1. zinc-blende BePo: DFT-r2SCAN volume 25.3 A^3/atom
2. Bi2CuFeO6 (space group R3): r²SCAN+U+rVV10 net spin moment 0.30 μB per atom
3. Fe2 Zn3 (space group I4/mmm): PBEsol+DMFT at 600 K with a fixed double counting, paramagnetic DMFT bandgap Eg in the PM phase 0.0 eV, largest equal-time local moment along one axis in DMFT 2.35 μ_B, largest long-lived local moment of the paramagnet along a single axis from dynamical mean-field theory 1.94 μ_B
4. S4 Sb1 Y1 (space group P-1): DFT-HSE06 calculated smallest direct band-gap energy Eg,dir 2.38 eV, calculated band gap including spin-orbit coupling 2.38 eV